Computed values

* gaseous La(OEt)3, name: triethoxolanthanum: ωB97X-D3(BJ) La-O distance (center to ligand) 2.188 Å, smallest O-La-O angle 113 degrees, largest O-La-O angle 115 degrees